orthorhombic MgRuSn (space group Pmmm, #47) / HSE06 (remark: without LO-TO splitting) / highest Γ-point phonon frequency 292 cm⁻¹
RhIn2 (space group Fm-3m) / BEEF-vdW (remark: without LO-TO splitting) / highest Γ-point phonon frequency 147 cm⁻¹